{"formula": "SiO2 on (111) silicon", "case": "Si atom (bonded to 4 O at 1.58 to 1.65 Å; 3.1 Å from the defect's centre; 4.7 Å into the amorphous SiO2 from the interface) at interstitial H (charge +1; 5.1 Å into the amorphous SiO2 from the interface) in a stack", "xc": "HSE06 ΔSCF", "remark": "atoms' shifts narrowly missed their lab check; one small model of the interface; the frozen core made Si's shifts 12% too large in test molecules", "Si 2p core-level shift relative to the same atom in the defect-free structure [eV]": 0.77}